DFT results

r2SCAN run on amorphous Si0.88Sr0.12O1.88 (remark: a learned potential made the glass) finished: formation energy per atom (ΔE_f) = -2.969 eV atom⁻¹